Hf2ON2H2 (0001) in #166 / r2SCAN+D4 / surface energy σ 0.2 J/m^2
Nb3Ru intermetallic in #225, (110) slab / r2SCAN meta-GGA / surface energy σ 2.5 J/m^2
silver tin chloride Ag2SnCl6 in #148, (10-17) slab / r2SCAN+rVV10 / surface energy σ 0.2 J/m^2
Sr2VSbO6 (130) in #36 / r2SCAN meta-GGA / surface energy σ 0.5 J/m^2
ZnAl6SiP8 (21-30) in #156 / r2SCAN meta-GGA / surface energy σ 0.9 J/m^2
thorium germanide ThGe in #109, (102) slab / r2SCAN meta-GGA / surface energy σ 0.8 J/m^2
indium monoselenide (InSe) in #164, (0001) slab / r2SCAN meta-GGA / surface energy σ 0.0 J/m^2
indium aluminum phosphide InAl3P4 in #121, (103) slab / r2SCAN meta-GGA / surface energy σ 1.1 J/m^2
potassium tungsten telluride KW3Te3 in #62, (101) slab / r2SCAN+rVV10 / surface energy σ 0.3 J/m^2
TaTe2I2 (110) in #12 / r2SCAN+rVV10 / surface energy σ 0.2 J/m^2
cesium rhenium oxide CsRe2O6 in #65, (150) slab / r2SCAN meta-GGA / surface energy σ 0.3 J/m^2
indium bismuth oxide In5Bi3O in #140, (112) slab / r2SCAN+rVV10 / surface energy σ 0.5 J/m^2
Li4Cu6Mg2As4S13 (112) in #121 / r2SCAN meta-GGA (remark: may be polar) / surface energy σ 0.6 J/m^2
BeGaAsTe in I212121, (110) surface / r2SCAN meta-GGA / surface energy σ 0.7 J/m^2
RhPtAs in Fm-3m, (100) surface / r2SCAN+rVV10 / surface energy σ 1.3 J/m^2
CaCeHfPN5 (011) in #69, another cut / r2SCAN meta-GGA (remark: may be polar) / surface energy σ 2.2 J/m^2
lithium zinc indium sulfide LiZn3InS5 in #1, (13-1) slab / r2SCAN+rVV10 / surface energy σ 0.7 J/m^2
lanthanum praseodymium aluminum nitride LaPr2AlN4 in #46, (110) slab / r2SCAN+rVV10 / surface energy σ 1.2 J/m^2
CuAu-ordered GaAlAs2 in P-4m2, (210) surface / r2SCAN meta-GGA / surface energy σ 1.0 J/m^2
rubidium thallium iodide RbTl2I3 in #164, (10-11) slab / r2SCAN meta-GGA / surface energy σ 0.1 J/m^2
strontium tungsten oxide Sr5W3O14 in #41, (010) slab / r2SCAN meta-GGA / surface energy σ 0.8 J/m^2
scheelite lutetium orthovanadate (123) / r2SCAN meta-GGA / surface energy σ 1.1 J/m^2
LiLaNi intermetallic in #189, (10-10) slab, another cut, no spin / r2SCAN meta-GGA / surface energy σ 0.8 J/m^2
Zr2CoRu in Fm-3m, (110) surface / r2SCAN meta-GGA / surface energy σ 2.0 J/m^2